Calculated properties

Crystal & Space group & System & Theory & Remark & Result \\
\hline
an adatom of F on free-standing monolayer 1T-ZrSe2 & - & - & rev-vdW-DF2 & depends on the cell's size; not checked against measurements & formation energy when neutral (from F2 gas) -2.44 eV \\
TiSi & Pnma, orthorhombic & point defect B$_{i}$, in equilibrium with B$_{2}$H$_{6}$ and H$_{2}$ at 1 bar each, compound phases excluded & RPBE on rescaled r²SCAN geometries & not checked against measurements & log10 of the solubility in B atoms per host atom (100 °C) -12.6; log10 of the solubility in B atoms per host atom (400 °C) -4.9 \\
free-standing rutile (P42/mnm) GeO$_{2}$(101) slab with 6 cation layers & - & -2% in-plane biaxial strain, unpassivated & r²SCAN+rVV10 & not checked against measurements; the k-mesh can miss a band edge & ionisation energy (mean of both faces) 7.95 eV; electron affinity (mean of both faces) 5.86 eV; theoretical band gap (counting any surface states) 2.08 eV \\
a-SiO$_{2}$ slab with 4.1 surface OH per nm² & - & reaction OH* + triazole → C2H2N3* + H2O (triazole = 1,2,4-triazole), lateral cell area: 1.45 nm² & ωB97M-V//r²SCAN+rVV10 with a CCSD(T) cluster correction & not checked against measurements; one patch of a glass that a learned potential made; the slab has a lower form & reaction energy (from the separated reactants to the adsorbed products) -0.24 eV; reaction energy (from the separated reactants to the separated products) 0.42 eV; desorption energy of the gaseous product 0.66 eV \\